Simulation summary

When Ca₂Pb₄Te₃Se₃ [Pmmm] is calculated with LAK, the volume is 33.2 A^3/atom.
We ran LDA on La₂Cu₂Al₃Ga₃ [C2] and found that its DOS near EF (about ±0.4 eV) is 0.267 states/eV per atom and its mixing energy relative to LaCuGa₃ and LaCuAl₃ in the I4mm structure is -34.05 meV atom⁻¹.